{"formula": "Y2SiTe", "sg": "R-3m", "xc": "r2SCAN+rVV10", "absorptive part ε2 of the interband dielectric function averaged from 800 to 2500 nm": 13}
{"formula": "Ag4S2F", "sg": "Cmcm", "xc": "DFT-r2SCAN", "absorptive part ε2 of the interband dielectric function averaged from 800 to 2500 nm": 6.0}
{"formula": "Hf2Pt9In", "sg": "P4/mmm", "xc": "DFT-r2SCAN", "absorptive part ε2 of the interband dielectric function averaged from 800 to 2500 nm": 23}
{"formula": "Ag5Au4Al2", "sg": "P2/m", "xc": "DFT-r2SCAN", "absorptive part ε2 of the interband dielectric function averaged from 800 to 2500 nm": 47}
{"formula": "Rh2TiIn", "sg": "I4/mmm", "xc": "DFT-r2SCAN", "absorptive part ε2 of the interband dielectric function averaged from 800 to 2500 nm": 18}
{"formula": "Sc4RhPd3", "sg": "P4/mmm", "xc": "DFT-r2SCAN", "absorptive part ε2 of the interband dielectric function averaged from 800 to 2500 nm": 18}
{"formula": "Ti2PdAl8", "sg": "P4/mmm", "xc": "DFT-r2SCAN", "absorptive part ε2 of the interband dielectric function averaged from 800 to 2500 nm": 34}
{"formula": "Sr2Zn12Al5", "sg": "R-3m", "xc": "DFT-r2SCAN", "absorptive part ε2 of the interband dielectric function averaged from 800 to 2500 nm": 63}
{"formula": "Zr4In2CO", "sg": "P-3m1", "xc": "DFT-r2SCAN", "absorptive part ε2 of the interband dielectric function averaged from 800 to 2500 nm": 38}
{"formula": "CuPtSe4", "sg": "P2/m", "xc": "DFT-r2SCAN", "absorptive part ε2 of the interband dielectric function averaged from 800 to 2500 nm": 19}
{"formula": "LaMg2Zn2Sn2", "sg": "R-3m", "xc": "DFT-r2SCAN", "absorptive part ε2 of the interband dielectric function averaged from 800 to 2500 nm": 30}
{"formula": "Ba2AuGe", "sg": "P2_1/m", "xc": "DFT-r2SCAN", "absorptive part ε2 of the interband dielectric function averaged from 800 to 2500 nm": 15}
{"formula": "Rb4Au3Cd", "sg": "Pmm2", "xc": "DFT-r2SCAN", "absorptive part ε2 of the interband dielectric function averaged from 800 to 2500 nm": 3.5}
{"formula": "ErRh3Si2", "sg": "Imma", "xc": "DFT-r2SCAN", "absorptive part ε2 of the interband dielectric function averaged from 800 to 2500 nm": 34}
{"formula": "MgNbZnIn", "sg": "Pmmm", "xc": "DFT-r2SCAN", "absorptive part ε2 of the interband dielectric function averaged from 800 to 2500 nm": 14}
{"formula": "Ti2NiC", "sg": "Cmcm", "xc": "DFT-r2SCAN", "absorptive part ε2 of the interband dielectric function averaged from 800 to 2500 nm": 19}